{"formula": "amorphous MoO3 with 4.1 OH per nm² (a model of molybdenum's native oxide)", "case": "reaction Ru(tmm)(CO)3 → Ru(tmm)(CO)2* + CO (Ru(tmm)(CO)3 = tricarbonyl(trimethylenemethane)ruthenium) at a full inhibitor layer of ethanol (bound by EtOH + OH* → C2H5O* + H2O; 3.4 per nm²), 1.46 nm² cell", "xc": "rev-vdW-DF2//r2SCAN+rVV10", "remark": "not checked against measurements; from a constrained structure, not a true saddle; one patch of a glass that a learned potential made", "transition-state energy (relative to the separated reactants) [eV]": 1.22, "activation barrier (from the adsorbed state) [eV]": 1.79, "shift of the transition-state energy by the inhibitor (inhibited less uninhibited surface, each at its best site) [eV]": 0.36}
{"formula": "a-Si3N4 surface bearing 4.3 NH2 groups and 4.3 NH groups per nm²", "case": "reaction [C2H5S2]* + Ru(tmm)(CO)3 → [C2H5S2]Ru(tmm)(CO)2* + CO (Ru(tmm)(CO)3 = tricarbonyl(trimethylenemethane)ruthenium) at a full inhibitor layer of 1,2-ethanedithiol (bound by ethanedithiol + NH2* → C2H5S2* + NH3; 3.4 per nm²), surface cell area 1.16 nm²", "xc": "r2SCAN+rVV10", "remark": "not checked against measurements; an unconfirmed saddle; its edge-sharing tetrahedra may be unusually reactive; one patch of a glass that a learned potential made; the reference layer relaxed to a lower form; the slab has a lower form", "transition-state energy (relative to the separated reactants) [eV]": 1.17}